DFT results

* trigonal CdCaSrI6 (P312): DFT-LDA relative permittivity εr (electronic contribution, averaged over directions) 4.480, static refractive index n(0) averaged over directions 2.117, optical anisotropy Δn (ne − no) -0.099
* tetragonal BiTaO5 (P4/n): r²SCAN+D3(BJ) (remark: doubtful) relative permittivity εr (electronic contribution, averaged over directions) 6.226, static refractive index n(0) averaged over directions 2.495
* orthorhombic sodium tetrahydroaluminate (NaAlH4) (Cmcm): DFT (PBEsol) relative permittivity εr (electronic contribution, averaged over directions) 3.024, static refractive index n(0) averaged over directions 1.739
* Al4As3Sb (Amm2): DFT (PBEsol) (remark: doubtful) relative permittivity εr (electronic contribution, averaged over directions) 10.32, orientation-averaged phonon thermal conductivity at 300 K 36.51 W/mK, average κL at 300 K (isotopically pure) 36.89 W/mK, static refractive index n(0) averaged over directions 3.213
* Rb2HfBrI5 (I4mm), on the lattice of Cs2HfBrI5: r2SCAN meta-GGA relative permittivity εr (electronic contribution, averaged over directions) 3.518, static refractive index n(0) averaged over directions 1.876, optical anisotropy Δn (ne − no) -0.044
* ScCd3AlO6 (R3m): DFT (PBEsol) (remark: doubtful) relative permittivity εr (electronic contribution, averaged over directions) 5.208, static refractive index n(0) averaged over directions 2.282
* monoclinic silicon(IV) oxide (SiO2) (P2_1/c), -0.75% isotropic strain within the (100) plane: r²SCAN+D4 relative permittivity εr (electronic contribution, averaged over directions) 2.205, static refractive index n(0) averaged over directions 1.485 [measured: unstrained SiO2 (amorphous): electronic permittivity = 2.25; unstrained SiO2 (quartz): refractive index = 1.544 (at 589 nm, uniaxial crystal)]
* NaCa2CsCl6 (R3), on the lattice of NaSr2CsCl6: r2SCAN meta-GGA relative permittivity εr (electronic contribution, averaged over directions) 2.417, static refractive index n(0) averaged over directions 1.555, optical anisotropy Δn (ne − no) -0.001
* tetragonal CaBaH2N2 (I4_1md): DFT (PBEsol) relative permittivity εr (electronic contribution, averaged over directions) 5.026, static refractive index n(0) averaged over directions 2.242
* rhombohedral LuLi2O6Br (R-3), at a pressure of 8 GPa: AK13 relative permittivity εr (electronic contribution, averaged over directions) 3.718, static refractive index n(0) averaged over directions 1.928, optical anisotropy Δn (ne − no) 0.051
* orthorhombic Ba4SSe3 (Pmmm): r²SCAN+D3(BJ)-ATM relative permittivity εr (electronic contribution, averaged over directions) 4.694, static refractive index n(0) averaged over directions 2.167
* tetragonal Na4KRb3S4 (I4mm): DFT (PBEsol) relative permittivity εr (electronic contribution, averaged over directions) 3.659, static refractive index n(0) averaged over directions 1.913, optical anisotropy Δn (ne − no) 0.008
* monoclinic HgZnO2 (C2/c), -4.5% isotropic strain within the (001) plane: r2SCAN meta-GGA (remark: doubtful) relative permittivity εr (electronic contribution, averaged over directions) 6.253, static refractive index n(0) averaged over directions 2.501
* rhombohedral diindium trisulfide (In2S3) (R-3c): r2SCAN meta-GGA (remark: doubtful) relative permittivity εr (electronic contribution, averaged over directions) 7.882, static refractive index n(0) averaged over directions 2.808 [measured: In2S3 (β, I41/amd): electronic permittivity = 6.5 (300 K, n-type); In2S3 (γ, P-3m1): refractive index = 2.84 (300 K, Sb-doped)]
* Ba5CaSr2Ta4O18 (P-6): r2SCAN meta-GGA relative permittivity εr (electronic contribution, averaged over directions) 3.674, static refractive index n(0) averaged over directions 1.917, optical anisotropy Δn (ne − no) -0.086
* paraelectric barium aluminum oxide: DFT (PBEsol) relative permittivity εr (electronic contribution, averaged over directions) 3.075, static refractive index n(0) averaged over directions 1.754, optical anisotropy Δn (ne − no) 0.013 [measured: BaAl2O4 (P63): refractive index = 1.683 (at 589 nm)]
* tetragonal W2CaSrO8 (I-4): r2SCAN meta-GGA relative permittivity εr (electronic contribution, averaged over directions) 3.466, static refractive index n(0) averaged over directions 1.862, optical anisotropy Δn (ne − no) 0.010
* trigonal ZnMgFr2I6 (P-3m1): HLE16 relative permittivity εr (electronic contribution, averaged over directions) 3.001, static refractive index n(0) averaged over directions 1.732, optical anisotropy Δn (ne − no) 0.051
* rhombohedral Y4Sr2BaO9 (R3): DFT (PBEsol) relative permittivity εr (electronic contribution, averaged over directions) 4.069, static refractive index n(0) averaged over directions 2.017, optical anisotropy Δn (ne − no) 0.016
* rhombohedral BiInRb2I6 (R-3), -3.6% isotropic strain within the (11-20) plane: DFT (PBEsol) (remark: doubtful) relative permittivity εr (electronic contribution, averaged over directions) 7.593, static refractive index n(0) averaged over directions 2.756
* monoclinic LuYLaF3Br6 (Cm): r²SCAN+D3(BJ)-ATM relative permittivity εr (electronic contribution, averaged over directions) 3.022, static refractive index n(0) averaged over directions 1.738
* orthorhombic Sc2SrS2Se2 (Cccm): DFT (PBEsol) relative permittivity εr (electronic contribution, averaged over directions) 6.218, static refractive index n(0) averaged over directions 2.494
* tetragonal CaNaBN2 (I-4m2): EV93 relative permittivity εr (electronic contribution, averaged over directions) 2.916, static refractive index n(0) averaged over directions 1.708, optical anisotropy Δn (ne − no) 0.177
* orthorhombic Ba4SeSH4 (Cmmm): DFT (PBEsol) relative permittivity εr (electronic contribution, averaged over directions) 5.304, static refractive index n(0) averaged over directions 2.303
* Tl2In3Cl2Br3 (Cm): DFT (PBEsol) (remark: doubtful) relative permittivity εr (electronic contribution, averaged over directions) 6.074, static refractive index n(0) averaged over directions 2.465
* monoclinic potassium dichloroargentate(I) (KAgCl2) (C2/m): DFT (PBEsol) relative permittivity εr (electronic contribution, averaged over directions) 2.378, static refractive index n(0) averaged over directions 1.542
* trigonal Cs6OSe2 (P-3m1), with the lattice vectors of Cs6OPo2: r²SCAN+D3(BJ) relative permittivity εr (electronic contribution, averaged over directions) 3.760, static refractive index n(0) averaged over directions 1.939
* orthorhombic Al3BP3As (Pmm2), +1.5% isotropic strain within the (001) plane: DFT (PBEsol) (remark: doubtful) relative permittivity εr (electronic contribution, averaged over directions) 9.853, static refractive index n(0) averaged over directions 3.139
* Mg6SSe2Te3 (Pm), -1.2% biaxial strain in the (100) plane: r²SCAN+D3(BJ)-ATM relative permittivity εr (electronic contribution, averaged over directions) 4.636, static refractive index n(0) averaged over directions 2.153
* monoclinic Bi2Sr2O2Te3 (C2/m): r²SCAN+D4 relative permittivity εr (electronic contribution, averaged over directions) 11.16, static refractive index n(0) averaged over directions 3.341
* trigonal BaLaKF6 (P3): DFT (PBEsol) relative permittivity εr (electronic contribution, averaged over directions) 2.553, static refractive index n(0) averaged over directions 1.598, optical anisotropy Δn (ne − no) 0.020, lowest ω_opt(Γ) (< 0 if imaginary) 16.92 cm^-1
* monoclinic Ta2YLaO8 (P2): r²SCAN+D3(BJ) relative permittivity εr (electronic contribution, averaged over directions) 4.327, static refractive index n(0) averaged over directions 2.080